With DFT-r2SCAN, we obtain for the 197Au Mössbauer resonance in monoclinic intermetallic Ag₃Au₂In in C2/c an Au Mössbauer ΔE_Q of -1.75 mm/s, a principal component of the electric field gradient at the gold site of -16.1 ×10²¹ V/m² and an electric field gradient asymmetry η at the gold nucleus of 0.35.
With DFT-r2SCAN, we obtain for the 197Au Mössbauer spectrum of Ag3AuIn2 in Cmmm an Au Mössbauer ΔE_Q of -0.42 mm/s, a principal component of the electric field gradient at the gold site of -3.86 ×10²¹ V/m² and an electric field gradient asymmetry η at the gold nucleus of 0.42.
With DFT-r2SCAN, we obtain for the 197Au Mössbauer resonance in tetragonal NpAu₂Si₂ (neptunium gold silicide) in I4/mmm an Au Mössbauer ΔE_Q of -1.44 mm/s, a principal component of the electric field gradient at the gold site of -13.5 ×10²¹ V/m² and an electric field gradient asymmetry η at the gold nucleus of 0.09.
With r2SCAN+rVV10, we obtain for the 193Ir Mössbauer resonance in monoclinic La₄IrTeS₂ in P2/m an Ir Mössbauer ΔE_Q of -6.97 mm/s, a principal component of the electric field gradient at the iridium site of -44.9 ×10²¹ V/m² and an electric field gradient asymmetry η at the iridium nucleus of 0.19.
With DFT-r2SCAN, we obtain for the 197Au Mössbauer resonance in monoclinic intermetallic LaPtAuSn₂ in P2₁/m an Au Mössbauer ΔE_Q of -1.41 mm/s, a principal component of the electric field gradient at the gold site of -13.3 ×10²¹ V/m² and an electric field gradient asymmetry η at the gold nucleus of 0.11.
Calculations on the 193Ir Mössbauer spectrum of Ca2CoIrN2 in Pmmm with DFT-r2SCAN yield an Ir Mössbauer ΔE_Q of -8.93 mm/s, a principal component of the electric field gradient at the iridium site of -57.9 ×10²¹ V/m² and an electric field gradient asymmetry η at the iridium nucleus of 0.03.
With DFT-r2SCAN, we obtain for the 193Ir Mössbauer spectrum of Y2Fe3Ir in P63/mmc an Ir Mössbauer ΔE_Q of -2.82 mm/s, a principal component of the electric field gradient at the iridium site of -18.3 ×10²¹ V/m² and an electric field gradient asymmetry η at the iridium nucleus of 0.00.
Calculations on the 197Au Mössbauer resonance in triclinic AuSbCl₆ in P1̄ with r2SCAN+rVV10 yield an Au Mössbauer ΔE_Q of -3.29 mm/s, a principal component of the electric field gradient at the gold site of -31.0 ×10²¹ V/m² and an electric field gradient asymmetry η at the gold nucleus of 0.10.
Calculations on the 193Ir Mössbauer resonance in tetragonal LaRhIrP₂ (lanthanum rhodium iridium phosphide) in P4/nmm with DFT-r2SCAN yield an Ir Mössbauer ΔE_Q of -0.33 mm/s, a principal component of the electric field gradient at the iridium site of -2.13 ×10²¹ V/m² and an electric field gradient asymmetry η at the iridium nucleus of 0.00.
With DFT-r2SCAN, we obtain for the 197Au Mössbauer resonance in orthorhombic intermetallic SrAuZn₂Sn in Imm2 an Au Mössbauer ΔE_Q of 1.66 mm/s, a principal component of the electric field gradient at the gold site of 14.5 ×10²¹ V/m² and an electric field gradient asymmetry η at the gold nucleus of 0.68.
With DFT-r2SCAN, we obtain for the 197Au Mössbauer resonance in tetragonal intermetallic Pd₉Au₂Bi in P4/mmm an Au Mössbauer ΔE_Q of 0.09 mm/s, a principal component of the electric field gradient at the gold site of 0.87 ×10²¹ V/m² and an electric field gradient asymmetry η at the gold nucleus of 0.00.
With DFT-r2SCAN, we obtain for the 197Au Mössbauer resonance in triclinic SrAuF₆ (strontium gold fluoride) in P1̄ an Au Mössbauer ΔE_Q of -2.38 mm/s, a principal component of the electric field gradient at the gold site of -22.4 ×10²¹ V/m² and an electric field gradient asymmetry η at the gold nucleus of 0.19.